Calculated properties

* Y2PtAl (P21/m): DFT (r2SCAN) imaginary part of the dielectric constant due to interband transitions at 3 eV 5.8, imaginary part of the dielectric constant due to interband transitions at 5 eV 7.2
* Rh2GaAl8 (C2/m): DFT (r2SCAN) imaginary part of the dielectric constant due to interband transitions at 3 eV 24, imaginary part of the dielectric constant due to interband transitions at 5 eV 8.6
* Y2InAl (Amm2): DFT (r2SCAN) imaginary part of the dielectric constant due to interband transitions at 0.5 eV 34, imaginary part of the dielectric constant due to interband transitions at 0.75 eV 29, imaginary part of the dielectric constant due to interband transitions at 1 eV 20, imaginary part of the dielectric constant due to interband transitions at 1.25 eV 22, imaginary part of the dielectric constant due to interband transitions at 1.5 eV 18, imaginary part of the dielectric constant due to interband transitions at 2 eV 12
* Sr3InGaSi2 (Imm2): DFT (r2SCAN) imaginary part of the dielectric constant due to interband transitions at 3 eV 13, imaginary part of the dielectric constant due to interband transitions at 5 eV 6.2
* MnRuZn2 (I4/mmm): DFT (r2SCAN) imaginary part of the dielectric constant due to interband transitions at 0.5 eV 24, imaginary part of the dielectric constant due to interband transitions at 0.75 eV 20, imaginary part of the dielectric constant due to interband transitions at 1 eV 18, imaginary part of the dielectric constant due to interband transitions at 1.25 eV 19, imaginary part of the dielectric constant due to interband transitions at 1.5 eV 19, imaginary part of the dielectric constant due to interband transitions at 2 eV 21
* BaIrZn3 (Imma): DFT (r2SCAN) imaginary part of the dielectric constant due to interband transitions at 3 eV 6.9, imaginary part of the dielectric constant due to interband transitions at 5 eV 7.0
* L21 Ru2FeSn: DFT (r2SCAN) imaginary part of the dielectric constant due to interband transitions at 0.5 eV 15, imaginary part of the dielectric constant due to interband transitions at 0.75 eV 12, imaginary part of the dielectric constant due to interband transitions at 1 eV 11, imaginary part of the dielectric constant due to interband transitions at 1.25 eV 11, imaginary part of the dielectric constant due to interband transitions at 1.5 eV 25, imaginary part of the dielectric constant due to interband transitions at 2 eV 28
* SrCu4P2 (R-3m): DFT (r2SCAN) imaginary part of the dielectric constant due to interband transitions at 0.5 eV 5.1, imaginary part of the dielectric constant due to interband transitions at 0.75 eV 2.0, imaginary part of the dielectric constant due to interband transitions at 1 eV 3.7, imaginary part of the dielectric constant due to interband transitions at 1.25 eV 5.9, imaginary part of the dielectric constant due to interband transitions at 1.5 eV 16, imaginary part of the dielectric constant due to interband transitions at 2 eV 15
* EuOs2P2 (I4/mmm): DFT (r2SCAN) imaginary part of the dielectric constant due to interband transitions at 0.5 eV 29, imaginary part of the dielectric constant due to interband transitions at 0.75 eV 27, imaginary part of the dielectric constant due to interband transitions at 1 eV 20, imaginary part of the dielectric constant due to interband transitions at 1.25 eV 16, imaginary part of the dielectric constant due to interband transitions at 1.5 eV 15, imaginary part of the dielectric constant due to interband transitions at 2 eV 9.9
* HfNbSnC (P63mc): DFT (r2SCAN) imaginary part of the dielectric constant due to interband transitions at 0.5 eV 31, imaginary part of the dielectric constant due to interband transitions at 0.75 eV 36, imaginary part of the dielectric constant due to interband transitions at 1 eV 42, imaginary part of the dielectric constant due to interband transitions at 1.25 eV 23, imaginary part of the dielectric constant due to interband transitions at 1.5 eV 16, imaginary part of the dielectric constant due to interband transitions at 2 eV 16
* La2IrPd (Amm2): DFT (r2SCAN) imaginary part of the dielectric constant due to interband transitions at 0.5 eV 28, imaginary part of the dielectric constant due to interband transitions at 0.75 eV 16, imaginary part of the dielectric constant due to interband transitions at 1 eV 15, imaginary part of the dielectric constant due to interband transitions at 1.25 eV 22, imaginary part of the dielectric constant due to interband transitions at 1.5 eV 24, imaginary part of the dielectric constant due to interband transitions at 2 eV 24
* Ca2Cu3Ga4 (Fmmm): DFT (r2SCAN) imaginary part of the dielectric constant due to interband transitions at 3 eV 8.8, imaginary part of the dielectric constant due to interband transitions at 5 eV 5.7